DFT results

rev-vdW-DF2 run on the reaction Ni(Me-amd)2* → Ni(Me-amd)* + Me-amd* on Al/Ni-terminated NiAl(110), Me-amd: N,N'-dimethylacetamidinate (remark: the saddle has no imaginary mode on a rigid slab) finished: Ni-N distance in the transition state (breaking bond) = 3.11 Å, net Bader charge on the adsorbate in the transition state = -2.17 e, zero-point correction to the forward barrier = -0.01 eV